* benitoite-type BaSi4O9, potassium dopant on a barium site (K_Ba), growth conditions most conducive to defect formation: r²SCAN with HSE06 band edges (remark: further charges may be stable) E_f(q = +1, EF = E_VBM) 2.46 eV, E_f(q = 0, EF = E_VBM) 1.52 eV, E_f(q = -1, EF = E_VBM) 2.81 eV
* Cd2SnGeP4 (#82), tin-on-cadmium antisite (Sn_Cd), 2a site, fractional coordinates 0, 0, 0, growth limit where the defect forms most readily: r²SCAN with HSE06 band edges (remark: further charges may be stable) E_f(q = +2, EF = E_VBM) -0.86 eV
* NaGaO2 (sodium gallate) (#33), chlorine dopant on an oxygen site (Cl_O), Wyckoff position 4a (0.11, 0.16, 0.44): DFT-HSE06 (+/0) CTL above the VBM 4.53 eV, (+/0) CTL below the CBM 0.13 eV
* MgCN2 (magnesium cyanamide) (#166), sulfur dopant on a nitrogen site (S_N): DFT-HSE06 (+/0) CTL above the VBM 2.87 eV, (+/0) CTL below the CBM 2.21 eV, (0/−) CTL above the VBM 3.05 eV, (0/−) CTL below the CBM 2.03 eV, (−/2−) CTL above the VBM 4.20 eV, (−/2−) CTL below the CBM 0.88 eV